Simulation summary

Task: estimate the r2SCAN on HSE06 geometries result for the (B(Si)–V(O)) defect complex in alpha-quartz SiO2 (P3_221, No. 154) (charge 0, spin 1/2, about C1 symmetry, nucleus: O with 1 B at 1.36 Å and 1 Si at 1.62 Å, 3.55 Å from the atom with the most spin).
Answer: ¹⁷O CQ -5.62 MHz and spin-up minus spin-down electron count in the atom's Voronoi cell 0.016 electrons